Calculated properties

surface-bound MoOI4 on (10-11)-oriented hexagonal MoSi2 with silicon termination
functional: r²SCAN+rVV10//rev-vdW-DF2
remark: the same calculation in rev-vdW-DF2 missed its lab check
adsorption energy ΔE_ads (exothermic negative): -4.39 eV
ΔEf [Mo(s), HI(g), H2O(g), H2(g) reference]: -5.29 eV